Simulation summary

The reaction Ru(acac)2(CO)2 → Ru(acac)(CO)2* + acac* (Ru(acac)2(CO)2 = bis(acetylacetonato)dicarbonylruthenium) at a full inhibitor layer of butanethiol (bound by BuSH → C4H9S* + ½ H2; 5.7 per nm²), less one molecule per cell, on bare Ru(0001) (1.57 nm² cell, gas at 10 Pa) was studied in transition-state theory on optB88-vdW//r2SCAN+rVV10 (remark: not checked against measurements; from a constrained structure, not a true saddle; the final products' energy is unknown; with estimated vibrations), where its log10 of the site-normalised net rate (s⁻¹) at 150 °C, parallel reactions not considered equals -43.5, its log10 of the site-normalised net rate (s⁻¹) at 250 °C, parallel reactions not considered equals -35.9 and its log10 of the site-normalised net rate (s⁻¹) at 350 °C, parallel reactions not considered equals -30.6.
The reaction [C6H5S]* + Ru(tmm)(CO)3 → [C6H5S]Ru(tmm)(CO)2* + CO (Ru(tmm)(CO)3 = tricarbonyl(trimethylenemethane)ruthenium) at a full inhibitor layer of benzenethiol (bound by PhSH → C6H5S* + ½ H2; 5.4 per nm²) on pristine Cu(111) (10 Pa gas pressure, 1.48 nm² cell) was studied in transition-state theory on optB88-vdW//r2SCAN+rVV10 (remark: not checked against measurements; from a constrained structure, not a true saddle; the final products' energy is unknown; with estimated vibrations), where its log10 of the site-normalised net rate (s⁻¹) at 150 °C, parallel reactions not considered equals -111.2, its log10 of the site-normalised net rate (s⁻¹) at 250 °C, parallel reactions not considered equals -90.2 and its log10 of the site-normalised net rate (s⁻¹) at 350 °C, parallel reactions not considered equals -75.8.
Within transition-state theory on ωB97M-V//r2SCAN+rVV10, the reaction O-H* + MoO2Cl2 → O-MoO2Cl* + HCl at a full inhibitor layer of (dimethylamino)dimethyl(3,3,3-trifluoropropyl)silane (bound by SiMe2(C2H4CF3)(NMe2) + H* → SiC5H10F3* + C2H7N; 1.8 per nm²), less one molecule per cell, on amorphous Al2O3 with 7.2 OH per nm² (1.11 nm² cell, gas at 10 Pa) (remark: not checked against measurements; one patch of a glass that a learned potential made; the slab has a lower form; with estimated vibrations) is found to have a log10 of the site-normalised net rate (s⁻¹) at 250 °C, parallel reactions not considered of 3.6, a log10 of the site-normalised net rate (s⁻¹) at 400 °C, parallel reactions not considered of 3.1 and a log10 of the site-normalised net rate (s⁻¹) at 550 °C, parallel reactions not considered of 2.5.
The reaction Ge-H* + Hf(NMe2)4 → Ge-NMe2* + HfH(NMe2)3 (Hf(NMe2)4 = tetrakis(dimethylamido)hafnium) on Ge(100)-(2×1), with one H on each dimer atom (1.28 nm² cell, gas at 10 Pa) was studied in transition-state theory on r2SCAN+rVV10 (remark: this method missed its lab check on sticking probabilities; a lower path may exist; with estimated vibrations), where its log10 of the site-normalised net rate (s⁻¹) at 150 °C, parallel reactions not considered equals -7.6, its log10 of the site-normalised net rate (s⁻¹) at 250 °C, parallel reactions not considered equals -6.6, its log10 of the site-normalised net rate (s⁻¹) at 350 °C, parallel reactions not considered equals -5.9 and its log10 of the site-normalised net rate (s⁻¹) at 450 °C, parallel reactions not considered equals -5.4.
The reaction Ru(EtCp)* + H2 → RuH* + EtCpH on amorphous TiO$_{2}$ with adsorbed O-Ru(EtCp)* (OH density 4.1 per nm²) from the reaction of Ru(EtCp)(NC4H4) with O-H* that releases pyrrole (C4H4NH) (10 Pa gas pressure, 1.46 nm² cell) was studied in transition-state theory on r2SCAN+rVV10 (remark: not checked against measurements; from a constrained structure, not a true saddle; one patch of a glass that a learned potential made; with estimated vibrations), where its log10 of the site-normalised net rate (s⁻¹) at 150 °C, parallel reactions not considered equals -14.4, its log10 of the site-normalised net rate (s⁻¹) at 250 °C, parallel reactions not considered equals -10.2, its log10 of the site-normalised net rate (s⁻¹) at 350 °C, parallel reactions not considered equals -7.7 and its log10 of the site-normalised net rate (s⁻¹) at 450 °C, parallel reactions not considered equals -6.0.
The reaction O-H* + SiH3(nBu) → O-SiH2(nBu)* + H2 (SiH3(nBu) = butylsilane) on a-HfO$_{2}$ with an OH site density of 6.7 sites/nm² (10 Pa gas pressure, 1.19 nm² cell) was studied in transition-state theory on rev-vdW-DF2//r2SCAN+rVV10 (remark: this method missed its lab check on sticking probabilities; a lower path may exist; one patch of a glass that a learned potential made), where its log10 of the site-normalised net rate (s⁻¹) at 150 °C, parallel reactions not considered equals -8.0, its log10 of the site-normalised net rate (s⁻¹) at 250 °C, parallel reactions not considered equals -6.9, its log10 of the site-normalised net rate (s⁻¹) at 350 °C, parallel reactions not considered equals -6.2 and its log10 of the site-normalised net rate (s⁻¹) at 450 °C, parallel reactions not considered equals -5.6.
The reaction LaCp3 → C15H14La* + H* (by C-H scission, on the surface's metal atoms; LaCp3 = tris(cyclopentadienyl)lanthanum) at a full inhibitor layer of butanethiol (bound by BuSH → C4H9S* + ½ H2; 5.6 per nm²) on bare TiN(100) slab (10 Pa gas pressure, 1.78 nm² cell) was studied in transition-state theory on rev-vdW-DF2//r2SCAN+rVV10 (remark: not checked against measurements; from a constrained structure, not a true saddle; other bonds change too; the final products' energy is unknown; the inhibitors move aside, over an unknown barrier; the reference layer relaxed to a lower form; with estimated vibrations), where its log10 of the site-normalised net rate (s⁻¹) at 150 °C, parallel reactions not considered equals -75.6, its log10 of the site-normalised net rate (s⁻¹) at 250 °C, parallel reactions not considered equals -61.4 and its log10 of the site-normalised net rate (s⁻¹) at 350 °C, parallel reactions not considered equals -51.7.
The reaction O-H* + Mo(NMe2)4 → O-Mo(NMe2)3* + HNMe2 (Mo(NMe2)4 = tetrakis(dimethylamido)molybdenum) on W native oxide, modeled as a-WO$_{3}$ with 4.1 OH/nm² (10 Pa gas pressure, 1.46 nm² cell) was studied in transition-state theory on optB88-vdW//r2SCAN+rVV10 (remark: r2SCAN+rVV10 missed its lab check on sticking probabilities; a lower path may exist; one patch of a glass that a learned potential made), where its log10 of the site-normalised net rate (s⁻¹) at 150 °C, parallel reactions not considered equals 4.2, its log10 of the site-normalised net rate (s⁻¹) at 250 °C, parallel reactions not considered equals 4.1, its log10 of the site-normalised net rate (s⁻¹) at 350 °C, parallel reactions not considered equals 4.1 and its log10 of the site-normalised net rate (s⁻¹) at 450 °C, parallel reactions not considered equals 4.1.